{"formula": "antiperovskite Co4N", "xc": "SevenNet-0 (machine-learned potential)", "softest optical mode frequency at q = 0 (negative if unstable) [cm-1]": 105.2}
{"formula": "BaCaAs2", "sg": "P-6m2", "xc": "PBEsol", "softest optical mode frequency at q = 0 (negative if unstable) [cm-1]": 96.45}
{"formula": "B3AlP3As", "sg": "Pmm2", "xc": "PBEsol", "softest optical mode frequency at q = 0 (negative if unstable) [cm-1]": 96.20}
{"formula": "CsRb2KH4", "sg": "P4/mmm", "case": "-1.5% biaxial strain in the (001) plane", "xc": "PBEsol", "softest optical mode frequency at q = 0 (negative if unstable) [cm-1]": 40.33}
{"formula": "CrIrSe", "sg": "Cmcm", "case": "on the lattice of CrIrTe", "xc": "HSE06+D3(BJ)", "softest optical mode frequency at q = 0 (negative if unstable) [cm-1]": 84.01}
{"formula": "PbCdSn2Se4", "sg": "C2/m", "xc": "PBEsol", "softest optical mode frequency at q = 0 (negative if unstable) [cm-1]": 51.01}
{"formula": "AlGeTe3", "sg": "P-31m", "xc": "rVV10", "softest optical mode frequency at q = 0 (negative if unstable) [cm-1]": 52.40}
{"formula": "K2AlO2F", "sg": "P-3m1", "xc": "r²SCAN", "softest optical mode frequency at q = 0 (negative if unstable) [cm-1]": 117.8}
{"formula": "Ba2CaTe3", "sg": "P-3m1", "xc": "PBEsol", "softest optical mode frequency at q = 0 (negative if unstable) [cm-1]": 56.89, "average high-frequency dielectric constant": 6.579, "average linear CTE at 300 K [×10⁻⁶ K⁻¹]": 14.58, "in-plane (⊥ c) coefficient of linear thermal expansion at 300 K [×10⁻⁶ K⁻¹]": 14.93, "linear thermal expansion coefficient parallel to the c axis at 300 K [×10⁻⁶ K⁻¹]": 13.88, "mode-averaged Grüneisen parameter at T = 300 K": 1.409}
{"formula": "monoclinic Ag2CO3", "case": "+1.5% shear strain between [001] and [010]", "xc": "PBEsol", "softest optical mode frequency at q = 0 (negative if unstable) [cm-1]": 17.07}
{"formula": "MgZr3", "sg": "Cmcm", "xc": "r²SCAN", "softest optical mode frequency at q = 0 (negative if unstable) [cm-1]": 64.90}
{"formula": "Nb2Co3Cu", "sg": "R-3m", "xc": "SevenNet-l3i5 (machine-learned potential)", "softest optical mode frequency at q = 0 (negative if unstable) [cm-1]": 43.72}
{"formula": "antiperovskite Sc3InN", "sg": "Pm-3m", "case": "-1.2% uniaxial strain along [110]", "xc": "PET-OMat-S (machine-learned potential)", "softest optical mode frequency at q = 0 (negative if unstable) [cm-1]": 145.3}
{"formula": "CaAl2C2", "sg": "P-3m1", "xc": "PET-MAD-S 1.6 (machine-learned potential)", "softest optical mode frequency at q = 0 (negative if unstable) [cm-1]": 206.0, "average κ_L at 300 K [W/m-K]": 28.11, "κ_L (⊥ c, 300 K) [W/m-K]": 32.38, "c-axis lattice thermal conductivity at 300 K [W/m-K]": 19.59, "directionally averaged lattice thermal conductivity at 300 K without isotope scattering [W/m-K]": 28.96}
{"formula": "LaNi2Si", "sg": "Pmmn", "xc": "SOGGA", "softest optical mode frequency at q = 0 (negative if unstable) [cm-1]": 73.05}
{"formula": "ScRhPt2", "sg": "P4/mmm", "case": "-1% uniaxial strain along [100]", "xc": "PET-OMat-S (machine-learned potential)", "softest optical mode frequency at q = 0 (negative if unstable) [cm-1]": 116.5}
{"formula": "Pb2Sn2HgSe5", "sg": "Cm", "xc": "r²SCAN", "softest optical mode frequency at q = 0 (negative if unstable) [cm-1]": 22.79}
{"formula": "CaMgIn", "sg": "P4/nmm", "case": "at 4 GPa", "xc": "r²SCAN", "softest optical mode frequency at q = 0 (negative if unstable) [cm-1]": 78.93}
{"formula": "CdHg2Se2Te", "sg": "Imm2", "xc": "PET-OMat-S (machine-learned potential)", "softest optical mode frequency at q = 0 (negative if unstable) [cm-1]": 21.65}
{"formula": "CsLaS2", "sg": "P63/mmc", "xc": "SevenNet-l3i5 (machine-learned potential)", "softest optical mode frequency at q = 0 (negative if unstable) [cm-1]": 31.38}
{"formula": "BaSr3Co2Pd2N2", "sg": "Fmmm", "case": "+0.5% biaxial strain in the (010) plane", "xc": "r²SCAN", "softest optical mode frequency at q = 0 (negative if unstable) [cm-1]": -32.72}
{"formula": "CuSi2P3", "sg": "Imm2", "xc": "SOGGA", "softest optical mode frequency at q = 0 (negative if unstable) [cm-1]": 78.02}
{"formula": "Zr2As", "sg": "I4/mmm", "case": "-1% uniaxial strain along [001]", "xc": "PBEsol", "softest optical mode frequency at q = 0 (negative if unstable) [cm-1]": 97.34}
{"formula": "RuCu2Al", "sg": "F-43m", "xc": "r²SCAN", "softest optical mode frequency at q = 0 (negative if unstable) [cm-1]": 177.6}